Relaxed structures from a DFT study of interstitial O near the interface of SiO2 on the polar faces of GaN

They can include metastable forms and reference structures, such as a clean host or a free molecule. Learned potentials proposed many of the starting structures, and made any amorphous part.

A periodic cell (Ga79H6N75O74Si33), relaxed in r2SCAN:
267
Lattice="11.4786 0 0 -0.4415 11.4701 0 0.483 -0.349 25.1699" pbc="T T T"
N 8.465 7.208 0.51
N 2.294 8.877 0.452
N 4.598 11.116 0.597
N 9.381 4.194 0.696
N 6.249 4.892 0.741
N 3.222 5.752 0.708
N 0.119 6.498 0.715
N 5.412 8.022 0.681
N 1.007 3.486 0.846
N 10.706 9.577 0.834
N 7.725 10.362 0.842
N 1.89 0.479 0.855
N 10.314 1.201 0.902
N 7.196 1.936 0.893
N 4.105 2.735 0.953
Ga 4.074 9.358 1.221
Ga 3.723 0.894 1.342
Ga 8.013 5.441 1.266
Ga 1.879 7.078 1.266
Ga 10.251 7.749 1.257
Ga 7.201 8.557 1.321
Ga 1.018 10.113 1.337
Ga 6.761 0.122 1.378
Ga 8.975 2.443 1.432
Ga 2.761 4.012 1.428
Ga 11.119 4.755 1.359
Ga 4.997 6.214 1.367
Ga 0.561 1.722 1.5
Ga 5.876 3.196 1.519
Ga 9.453 10.904 1.496
N 1.892 7.059 3.247
N 10.244 7.787 3.244
N 4.086 9.328 3.217
N 6.747 0.132 3.338
N 3.675 0.903 3.324
N 11.139 4.737 3.316
N 8.052 5.506 3.254
N 4.98 6.267 3.307
N 7.184 8.547 3.274
N 1.014 10.085 3.289
N 0.577 1.692 3.419
N 8.945 2.45 3.384
N 5.861 3.203 3.432
N 2.76 3.99 3.361
N 9.411 10.859 3.418
Ga 3.21 5.782 3.944
Ga 0.113 6.535 3.901
Ga 8.499 7.271 3.934
Ga 5.408 8.059 3.918
Ga 2.342 8.827 3.929
Ga 10.733 9.552 3.947
Ga 1.907 0.393 3.963
Ga 10.281 1.184 4.022
Ga 7.183 1.912 4.005
Ga 4.077 2.692 3.997
Ga 0.994 3.489 3.993
Ga 9.368 4.252 3.961
Ga 6.308 5.008 3.977
Ga 7.628 10.326 3.967
Ga 4.539 11.092 3.954
N 1.886 0.393 5.915
N 7.163 1.926 5.941
N 4.068 2.704 5.947
N 0.989 3.474 5.924
N 9.361 4.255 5.912
N 6.293 5.011 5.924
N 3.22 5.771 5.889
N 0.117 6.53 5.872
N 8.495 7.284 5.897
N 5.417 8.057 5.889
N 2.341 8.836 5.889
N 10.737 9.565 5.898
N 7.625 10.332 5.922
N 4.537 11.1 5.916
N 10.276 1.174 5.967
Ga 8.928 2.462 6.535
Ga 11.138 4.741 6.529
Ga 1.897 7.044 6.498
Ga 10.261 7.798 6.532
Ga 9.404 10.828 6.539
Ga 6.745 0.138 6.564
Ga 3.643 0.904 6.55
Ga 0.585 1.684 6.561
Ga 5.847 3.227 6.555
Ga 2.741 4.004 6.556
Ga 8.041 5.517 6.59
Ga 4.973 6.28 6.57
Ga 7.178 8.555 6.565
Ga 4.105 9.32 6.562
Ga 1.006 10.091 6.566
N 1.916 7.045 8.424
N 6.751 0.147 8.521
N 3.633 0.91 8.5
N 0.593 1.678 8.516
N 8.906 2.46 8.462
N 5.83 3.238 8.504
N 2.707 4.016 8.498
N 11.128 4.721 8.472
N 4.974 6.279 8.535
N 10.251 7.801 8.485
N 7.186 8.562 8.529
N 4.119 9.323 8.532
N 1.004 10.099 8.541
N 9.423 10.817 8.487
N 8.014 5.513 8.555
Ga 10.255 1.18 9.008
Ga 0.148 6.526 8.998
Ga 7.149 1.957 9.13
Ga 4.038 2.734 9.067
Ga 9.358 4.227 9.125
Ga 2.327 8.798 9.118
Ga 4.531 11.137 9.119
Ga 1.896 0.407 9.214
Ga 0.963 3.466 9.186
Ga 6.245 4.994 9.248
Ga 3.201 5.779 9.182
Ga 8.499 7.288 9.191
Ga 5.446 8.035 9.201
Ga 10.734 9.548 9.193
Ga 7.662 10.348 9.157
N 10.216 1.192 10.884
N 0.21 6.527 10.865
N 3.973 2.764 10.952
N 7.105 1.967 11.081
N 9.338 4.215 11.062
N 3.208 5.773 11.108
N 2.363 8.798 11.055
N 7.728 10.375 11.103
N 4.517 11.158 11.1
N 0.885 3.437 11.211
N 8.496 7.273 11.167
N 5.468 8.063 11.217
N 10.775 9.493 11.235
N 1.914 0.42 11.26
N 6.185 4.971 11.274
Ga 4.107 9.35 11.477
Ga 11.088 4.848 11.603
Ga 6.783 0.165 11.686
Ga 3.731 1.051 11.742
Ga 0.417 1.579 11.703
Ga 8.906 2.425 11.656
Ga 5.699 3.125 11.739
Ga 10.333 7.6 11.664
Ga 9.525 10.916 11.666
Ga 2.703 4.005 11.796
Ga 7.997 5.456 11.765
Ga 1.877 7.014 11.783
Ga 7.257 8.623 11.865
Ga 1.089 10.044 11.859
Ga 4.882 6.299 11.981
O 10.61 6.044 13.055
O 10.972 0.351 13.171
O 4.845 2.03 13.223
H 2.734 3.934 13.321
H 1.671 6.983 13.294
O 6.635 -0.162 13.425
O 8.94 2.012 13.42
O 8.157 5.302 13.555
O 1.567 9.789 13.571
O 7.414 8.935 13.655
O 4.688 6.573 13.794
Si 9.823 0.941 14.233
Si 9.578 5.586 14.239
Si 7.081 10.356 14.365
O 8.5 11.125 14.694
Si 4.931 2.405 14.83
O 6.018 3.636 14.862
Si 2.372 9.581 14.93
O 3.639 10.603 14.91
O 10.107 4.264 14.977
O 2.96 8.089 15.14
Si 3.839 6.725 15.169
O 2.803 5.464 15.286
O 9.583 6.847 15.255
O 3.488 2.894 15.38
O 10.556 1.681 15.466
O 0.951 3.489 15.644
O 6.148 10.231 15.692
O 5.422 1.185 15.769
Si 10.865 3.207 15.929
Si 2.454 4.022 15.922
O 7.327 5.853 16.016
Si 4.781 11.05 15.977
Si 6.747 4.32 16.147
O 1.436 10.023 16.159
Si 8.484 6.956 16.423
O 4.733 6.781 16.566
O 8.154 8.533 16.643
O 7.88 3.3 16.677
O 10.317 10.138 16.689
O 5.596 4.433 17.29
Si 0.326 9.867 17.285
Si 8.928 9.727 17.433
O 10.322 3.334 17.47
O 2.501 4.174 17.505
O 4.296 10.698 17.484
O 0.179 8.27 17.738
O 7.944 10.981 17.673
O 9.076 6.464 17.843
Si 5.236 5.916 17.865
Si 8.784 3.193 18.029
O 0.728 10.871 18.492
O 1.368 8.079 18.564
O 6.571 6.417 18.695
O 8.51 1.818 18.817
O 4.042 5.75 18.939
O 9.399 9.287 18.93
Si 7.947 0.32 19.016
Si 2.767 4.745 18.968
Si 8.113 5.956 19.043
Si 4.438 11.134 19.04
O 8.32 4.349 19.072
O 6.367 0.245 19.237
O 3.908 0.927 19.302
O 1.489 5.555 19.544
O 3.013 3.45 19.855
Si 1.21 7.1 19.892
O 4.075 9.861 20.016
Si 1.17 -0.242 20.078
Si 3.149 1.934 20.316
Si 9.418 10.1 20.338
O 8.148 11.091 20.334
O 1.668 1.26 20.435
O 8.63 6.58 20.432
O 10.693 11.052 20.588
O 11.264 7.16 20.667
O 2.49 7.715 20.664
O 1.656 10.199 20.901
Si 2.948 9.237 21.02
Si 9.775 7.342 21.283
O 9.415 8.911 21.416
O 4.014 2.13 21.661
O 5.414 0.014 22.318
O 3.308 9.08 22.608
Si 4.875 1.433 22.812
O 9.675 6.742 22.809
O 5.81 8.938 23.378
O 4.927 4.462 23.503
O 11.073 4.598 23.543
O 2.337 5.045 23.548
O 1.156 7.652 23.5
O 6.06 2.224 23.593
O 9.793 2.232 23.608
O 8.372 4.408 23.623
O 1.139 1.229 23.747
O 6.998 6.554 23.657
O 7.803 -0.25 23.808
O 4.297 6.91 23.784
O 8.372 8.634 23.831
Si 2.274 8.743 23.828
Ga 5.621 10.665 23.776
O 9.931 10.658 23.819
O 3.724 0.968 23.936
Ga 0.777 5.905 23.928
Si 8.551 7.047 23.937
O 1.545 10.211 23.894
Si 9.802 3.77 24.041
Ga 6.613 4 23.963
Ga 10.871 0.899 24.094
Si 3.787 5.387 24.078
Si 5.757 7.55 24.079
Si 8.466 10.17 24.241
Si 2.306 0.281 24.266
H 7.646 1.554 25.037
H 1.495 3.077 24.992
H 11.14 9.357 24.988
H 4.675 2.414 25.108

A periodic cell (Ga79H6N75O74Si33, charge +1, net moment 1 μB), relaxed in r2SCAN:
267
Lattice="11.4786 0 0 -0.4415 11.4701 0 0.483 -0.349 25.1699" pbc="T T T"
N 2.304 8.841 0.42
N 8.461 7.195 0.503
N 4.606 11.101 0.616
N 9.385 4.179 0.696
N 3.223 5.725 0.721
N 0.12 6.475 0.714
N 5.408 8.002 0.684
N 6.253 4.877 0.751
N 10.713 9.557 0.824
N 1.887 0.443 0.851
N 10.318 1.184 0.903
N 7.2 1.921 0.903
N 1.012 3.462 0.85
N 7.729 10.351 0.852
N 4.11 2.721 0.98
Ga 10.254 7.729 1.246
Ga 4.071 9.338 1.215
Ga 3.721 0.876 1.341
Ga 8.019 5.428 1.264
Ga 1.882 7.058 1.257
Ga 7.199 8.544 1.318
Ga 1.032 10.074 1.315
Ga 6.767 0.109 1.392
Ga 8.982 2.428 1.431
Ga 2.761 3.993 1.444
Ga 11.125 4.735 1.358
Ga 4.998 6.196 1.373
Ga 0.568 1.696 1.496
Ga 5.883 3.181 1.529
Ga 9.462 10.886 1.494
N 1.895 7.046 3.246
N 10.247 7.774 3.24
N 4.088 9.315 3.219
N 3.676 0.889 3.329
N 11.144 4.722 3.319
N 8.057 5.495 3.256
N 4.983 6.254 3.315
N 7.187 8.534 3.275
N 1.02 10.066 3.279
N 6.751 0.12 3.351
N 0.582 1.677 3.419
N 8.951 2.437 3.387
N 5.866 3.19 3.443
N 2.762 3.977 3.376
N 9.418 10.845 3.419
Ga 3.212 5.771 3.946
Ga 0.117 6.522 3.898
Ga 8.504 7.26 3.932
Ga 5.411 8.049 3.918
Ga 2.346 8.813 3.928
Ga 10.741 9.537 3.943
Ga 1.91 0.374 3.96
Ga 10.287 1.17 4.021
Ga 7.191 1.9 4.009
Ga 4.081 2.677 3.999
Ga 0.996 3.473 3.996
Ga 9.373 4.239 3.96
Ga 6.314 4.997 3.978
Ga 7.635 10.312 3.967
Ga 4.541 11.078 3.955
N 1.888 0.384 5.917
N 7.168 1.919 5.947
N 0.989 3.466 5.929
N 9.364 4.249 5.914
N 6.298 5.007 5.928
N 3.222 5.767 5.896
N 0.12 6.525 5.875
N 8.499 7.279 5.899
N 5.419 8.053 5.893
N 2.344 8.831 5.892
N 10.742 9.559 5.899
N 7.63 10.325 5.924
N 4.538 11.093 5.921
N 10.279 1.167 5.969
N 4.07 2.697 5.952
Ga 8.932 2.457 6.536
Ga 11.141 4.737 6.53
Ga 1.899 7.043 6.501
Ga 10.263 7.794 6.533
Ga 9.408 10.823 6.541
Ga 6.748 0.131 6.564
Ga 3.644 0.896 6.552
Ga 0.587 1.676 6.564
Ga 5.851 3.221 6.553
Ga 2.743 3.998 6.553
Ga 8.046 5.514 6.591
Ga 4.977 6.277 6.569
Ga 7.181 8.551 6.566
Ga 4.106 9.315 6.568
Ga 1.008 10.085 6.573
N 1.918 7.053 8.431
N 6.755 0.144 8.522
N 3.633 0.909 8.504
N 0.596 1.677 8.521
N 8.911 2.462 8.464
N 5.832 3.237 8.503
N 2.705 4.018 8.498
N 11.13 4.722 8.477
N 4.978 6.28 8.535
N 10.253 7.804 8.489
N 7.189 8.563 8.531
N 4.118 9.321 8.542
N 9.426 10.817 8.491
N 8.02 5.515 8.557
N 1.007 10.098 8.552
Ga 10.259 1.179 9.014
Ga 0.151 6.526 9
Ga 7.154 1.954 9.128
Ga 4.04 2.732 9.062
Ga 9.362 4.227 9.132
Ga 2.328 8.803 9.139
Ga 4.536 11.138 9.122
Ga 1.897 0.406 9.227
Ga 0.965 3.464 9.191
Ga 6.251 4.992 9.244
Ga 3.205 5.779 9.174
Ga 8.502 7.29 9.197
Ga 5.451 8.036 9.205
Ga 10.737 9.551 9.206
Ga 7.666 10.347 9.164
N 10.216 1.2 10.889
N 3.967 2.778 10.947
N 0.21 6.539 10.866
N 7.109 1.973 11.074
N 9.34 4.224 11.071
N 3.207 5.786 11.099
N 2.364 8.815 11.089
N 7.729 10.381 11.109
N 4.521 11.168 11.103
N 0.882 3.446 11.22
N 8.497 7.283 11.169
N 5.473 8.069 11.22
N 10.775 9.504 11.246
N 1.914 0.428 11.274
N 6.192 4.975 11.263
Ga 4.118 9.361 11.486
Ga 11.086 4.864 11.613
Ga 6.785 0.176 11.692
Ga 3.732 1.061 11.74
Ga 0.413 1.585 11.721
Ga 8.904 2.432 11.664
Ga 5.704 3.134 11.729
Ga 10.333 7.614 11.676
Ga 9.522 10.927 11.68
Ga 2.703 4.018 11.788
Ga 7.998 5.47 11.772
Ga 1.877 7.022 11.783
Ga 7.26 8.633 11.879
Ga 1.08 10.058 11.9
Ga 4.89 6.301 11.964
O 10.606 6.08 13.052
O 10.964 0.377 13.182
O 4.879 2.047 13.195
H 2.727 3.989 13.316
H 1.651 6.967 13.293
O 6.642 -0.156 13.429
O 8.921 2.02 13.426
O 8.155 5.346 13.564
O 1.452 9.833 13.642
O 7.414 8.946 13.669
O 4.694 6.511 13.774
Si 9.58 5.623 14.245
Si 9.815 0.963 14.251
Si 7.082 10.368 14.385
O 8.504 11.138 14.716
Si 4.946 2.44 14.799
O 6.013 3.688 14.842
O 10.118 4.288 14.948
Si 2.341 9.584 14.945
O 3.585 10.639 14.911
O 2.973 8.098 15.008
Si 3.845 6.742 15.132
O 3.477 2.905 15.292
O 9.605 6.877 15.268
O 2.816 5.486 15.358
O 10.547 1.718 15.476
O 5.424 1.218 15.737
O 0.948 3.528 15.661
O 6.119 10.254 15.694
Si 10.859 3.246 15.932
Si 2.469 4.009 15.916
O 7.32 5.946 16.002
Si 4.754 11.087 15.955
Si 6.733 4.409 16.114
O 1.479 9.855 16.274
Si 8.485 7.041 16.412
O 4.749 6.903 16.506
O 8.196 8.631 16.605
O 7.866 3.403 16.658
O 10.415 10.147 16.795
O 5.565 4.538 17.24
Si 8.97 9.794 17.448
Si 0.412 9.951 17.448
O 10.302 3.412 17.463
O 2.594 4.011 17.509
O 4.254 10.766 17.46
O 8.019 11.084 17.649
Si 5.218 6.029 17.803
O 9.05 6.582 17.856
Si 8.759 3.298 18.016
O 0.405 8.581 18.318
O 0.814 11.158 18.46
O 1.033 6.177 18.619
O 6.525 6.52 18.661
O 8.461 1.929 18.797
O 3.968 5.873 18.823
Si 2.896 4.675 18.915
Si 7.964 0.409 18.982
Si 8.061 6.065 19.035
O 9.336 9.336 18.969
Si 4.449 11.171 19.015
O 8.292 4.461 19.054
O 6.387 0.261 19.181
O 3.931 0.952 19.352
Si 0.794 7.58 19.499
O 1.488 5.242 19.623
O 3.336 3.521 19.893
O 4.083 9.881 19.956
Si 1.194 -0.026 20.063
O 2.185 8.002 20.182
O 8.618 -0.234 20.322
Si 9.408 10.204 20.347
O 1.669 1.488 20.415
Si 3.222 1.995 20.355
O 8.499 6.709 20.439
O 10.727 11.119 20.542
O 11.117 7.299 20.592
Si 2.863 9.314 20.874
O 1.727 10.465 20.904
Si 9.659 7.459 21.279
O 9.344 9.039 21.457
O 4.009 2.126 21.742
O 5.384 -0.011 22.358
O 3.211 8.871 22.402
O 9.626 6.788 22.777
Si 4.887 1.421 22.863
O 5.701 8.924 23.395
O 4.92 4.419 23.524
O 11.046 4.608 23.524
O 1.109 7.633 23.502
O 6.093 2.2 23.621
O 9.803 2.218 23.612
O 8.37 4.405 23.63
O 2.327 5.006 23.567
O 1.147 1.173 23.732
O 6.968 6.535 23.653
Si 2.29 8.678 23.747
O 7.805 -0.264 23.808
O 4.273 6.872 23.79
O 1.67 10.187 23.835
O 9.932 10.63 23.832
Ga 5.628 10.653 23.806
Ga 0.77 5.883 23.918
Si 8.519 7.035 23.933
O 8.293 8.622 23.85
O 3.743 0.985 23.999
Si 9.8 3.758 24.038
Ga 6.617 3.988 23.974
Ga 10.876 0.878 24.095
Si 3.778 5.346 24.093
Si 5.728 7.528 24.083
Si 8.463 10.155 24.249
Si 2.331 0.256 24.262
H 7.643 1.541 25.047
H 1.512 3.062 24.996
H 11.14 9.331 24.977
H 4.671 2.409 25.135

A periodic cell (Ga79H6N75O74Si33, charge -1, net moment 1 μB), relaxed in r2SCAN:
267
Lattice="11.4786 0 0 -0.4415 11.4701 0 0.483 -0.349 25.1699" pbc="T T T"
N 2.298 8.862 0.427
N 8.454 7.22 0.519
N 4.59 11.128 0.594
N 9.375 4.199 0.691
N 6.246 4.898 0.735
N 3.218 5.75 0.71
N 0.11 6.496 0.707
N 5.409 8.028 0.681
N 1.885 0.478 0.838
N 1.007 3.487 0.839
N 10.707 9.579 0.817
N 7.717 10.371 0.836
N 10.311 1.204 0.896
N 7.192 1.942 0.884
N 4.106 2.741 0.955
Ga 4.068 9.363 1.214
Ga 3.716 0.9 1.343
Ga 8.01 5.447 1.269
Ga 1.873 7.077 1.259
Ga 10.25 7.752 1.255
Ga 7.193 8.566 1.328
Ga 1.026 10.105 1.313
Ga 6.753 0.131 1.378
Ga 8.972 2.447 1.429
Ga 2.759 4.014 1.434
Ga 11.117 4.755 1.355
Ga 4.994 6.219 1.367
Ga 0.56 1.722 1.492
Ga 5.876 3.204 1.516
Ga 9.452 10.905 1.487
N 1.893 7.063 3.238
N 10.247 7.794 3.237
N 4.086 9.334 3.211
N 6.747 0.14 3.334
N 3.677 0.909 3.318
N 11.143 4.741 3.309
N 8.055 5.514 3.251
N 4.982 6.274 3.305
N 7.184 8.555 3.275
N 1.019 10.087 3.271
N 0.58 1.697 3.408
N 8.947 2.457 3.376
N 5.865 3.211 3.426
N 2.764 3.997 3.363
N 9.414 10.863 3.406
Ga 3.212 5.792 3.949
Ga 0.116 6.54 3.902
Ga 8.504 7.28 3.938
Ga 5.408 8.066 3.922
Ga 2.344 8.83 3.929
Ga 10.739 9.558 3.944
Ga 1.911 0.395 3.955
Ga 10.284 1.189 4.015
Ga 7.186 1.92 4.006
Ga 4.083 2.697 3.998
Ga 0.995 3.494 3.993
Ga 9.372 4.259 3.96
Ga 6.311 5.016 3.979
Ga 7.631 10.335 3.966
Ga 4.54 11.097 3.956
N 1.899 0.398 5.901
N 7.172 1.935 5.937
N 4.082 2.71 5.942
N 0.997 3.481 5.919
N 9.371 4.265 5.904
N 6.302 5.022 5.92
N 3.227 5.785 5.892
N 0.125 6.54 5.865
N 8.505 7.297 5.894
N 5.421 8.065 5.888
N 2.348 8.838 5.887
N 10.746 9.575 5.891
N 7.63 10.344 5.913
N 4.544 11.105 5.914
N 10.283 1.183 5.952
Ga 8.939 2.473 6.534
Ga 2.754 4.011 6.549
Ga 11.148 4.754 6.535
Ga 1.896 7.05 6.52
Ga 10.274 7.807 6.543
Ga 9.41 10.84 6.537
Ga 6.753 0.148 6.568
Ga 3.652 0.911 6.553
Ga 0.594 1.685 6.551
Ga 5.861 3.239 6.561
Ga 8.053 5.528 6.592
Ga 4.984 6.288 6.582
Ga 7.183 8.568 6.566
Ga 4.109 9.326 6.573
Ga 1.017 10.099 6.566
N 1.912 7.051 8.448
N 6.761 0.16 8.519
N 3.65 0.92 8.499
N 0.609 1.67 8.492
N 8.923 2.476 8.454
N 5.856 3.256 8.504
N 2.734 4.024 8.477
N 11.148 4.733 8.468
N 8.038 5.529 8.543
N 4.994 6.286 8.543
N 10.27 7.818 8.486
N 7.187 8.583 8.519
N 4.123 9.329 8.54
N 1.024 10.111 8.528
N 9.427 10.837 8.475
Ga 10.269 1.197 9.008
Ga 7.17 1.969 9.136
Ga 4.063 2.748 9.063
Ga 9.38 4.244 9.136
Ga 0.142 6.531 9.066
Ga 2.327 8.806 9.143
Ga 4.545 11.145 9.13
Ga 1.913 0.411 9.222
Ga 0.99 3.461 9.155
Ga 3.214 5.784 9.186
Ga 8.508 7.311 9.188
Ga 5.458 8.045 9.215
Ga 10.749 9.579 9.188
Ga 7.673 10.362 9.166
Ga 6.285 5.01 9.269
N 10.235 1.225 10.881
N 4.019 2.781 10.942
N 0.161 6.523 10.942
N 7.133 1.978 11.078
N 0.95 3.402 11.119
N 9.37 4.231 11.056
N 3.221 5.775 11.101
N 8.491 7.326 11.121
N 2.356 8.805 11.08
N 7.738 10.399 11.11
N 4.536 11.164 11.109
N 5.47 8.072 11.231
N 10.797 9.574 11.181
N 1.946 0.42 11.273
N 6.261 4.991 11.297
Ga 4.106 9.354 11.486
Ga 11.152 4.77 11.627
Ga 6.802 0.185 11.705
Ga 3.76 1.074 11.737
Ga 0.449 1.59 11.681
Ga 8.928 2.457 11.671
Ga 5.741 3.15 11.739
Ga 10.315 7.732 11.687
Ga 9.537 10.956 11.668
Ga 2.718 4.002 11.779
Ga 8.091 5.517 11.816
Ga 1.863 6.998 11.816
Ga 7.267 8.639 11.878
Ga 1.093 10.052 11.906
Ga 4.909 6.281 11.973
O 10.965 0.363 13.177
O 4.897 2.072 13.21
H 2.723 3.914 13.3
H 1.808 6.983 13.328
O 6.643 -0.117 13.449
O 8.932 2.01 13.425
O 11.271 5.104 13.41
O 10.538 7.194 13.415
O 8.507 5.501 13.546
O 1.517 9.788 13.642
O 7.381 8.973 13.668
O 4.792 6.367 13.801
Si 9.829 0.963 14.258
Si 9.961 5.693 14.272
Si 7.077 10.391 14.395
O 8.506 11.143 14.736
Si 4.963 2.447 14.818
O 6.108 3.621 14.895
Si 2.393 9.497 14.946
O 3.187 8.088 14.962
O 3.553 10.648 14.966
Si 3.934 6.663 15.142
O 3.499 2.94 15.303
O 9.944 4.3 15.254
O 2.801 5.497 15.35
O 10.571 1.698 15.483
O 9.873 6.73 15.566
O 0.931 3.523 15.741
O 6.117 10.269 15.713
O 5.405 1.215 15.758
Si 2.455 4.022 15.926
Si 10.83 3.227 16.015
Si 4.742 11.09 15.979
O 7.457 5.766 16.094
Si 6.836 4.257 16.21
O 1.514 9.582 16.292
Si 8.631 6.828 16.541
O 4.811 6.752 16.55
O 8.213 8.409 16.712
O 7.868 3.175 16.817
O 10.477 9.858 16.88
O 5.637 4.404 17.309
O 2.653 4.06 17.512
Si 0.478 9.577 17.503
Si 9.009 9.573 17.516
O 4.233 10.79 17.487
O 10.348 3.225 17.6
O 8.074 10.884 17.728
Si 5.279 5.888 17.866
O 9.125 6.403 18.026
Si 8.81 3.113 18.143
O 0.526 8.152 18.301
O 0.899 10.774 18.539
O 6.584 6.361 18.755
O 8.563 1.728 18.931
Si 2.74 4.831 18.904
O 4.053 5.784 18.917
Si 4.853 -0.212 19.023
Si 7.987 0.231 19.042
O 9.394 9.134 19.04
O 6.395 0.215 19.195
O 8.321 4.276 19.188
O 1.445 5.767 19.169
Si 8.105 5.887 19.159
O 3.969 1.129 19.279
Si 0.971 7.257 19.577
O 2.871 3.63 19.963
O 3.982 10.011 19.995
Si 1.17 -0.169 20.067
O 1.634 1.364 20.31
Si 3.108 2.074 20.286
O 2.241 7.99 20.262
Si 9.431 10.047 20.381
O 8.113 10.972 20.386
O 10.667 11.084 20.489
O 8.555 6.55 20.566
O 11.212 7.063 20.634
Si 2.837 9.335 20.936
O 1.639 10.413 21.062
Si 9.771 7.311 21.319
O 9.516 8.902 21.504
O 3.959 2.183 21.657
O 5.344 0.029 22.325
O 3.241 8.917 22.463
Si 4.836 1.473 22.791
O 9.7 6.742 22.869
O 5.737 8.958 23.394
O 4.913 4.46 23.506
O 11.077 4.568 23.535
O 1.11 7.656 23.505
O 6.055 2.235 23.553
O 9.772 2.224 23.613
O 8.365 4.408 23.618
O 2.325 5.059 23.552
O 1.122 1.194 23.718
O 6.986 6.563 23.656
O 7.787 -0.245 23.793
O 4.29 6.907 23.791
O 8.322 8.638 23.828
Si 2.284 8.705 23.773
Ga 5.601 10.697 23.77
O 9.913 10.654 23.815
O 3.702 1.041 23.942
Ga 0.751 5.904 23.915
O 1.645 10.207 23.864
Si 9.792 3.765 24.037
Ga 6.605 4.004 23.955
Si 8.539 7.055 23.951
Ga 10.858 0.895 24.092
Si 3.776 5.386 24.084
Si 5.745 7.561 24.08
Si 2.314 0.286 24.248
Si 8.446 10.174 24.236
H 7.646 1.56 25.028
H 1.5 3.088 24.985
H 11.135 9.346 24.97
H 4.662 2.417 25.11
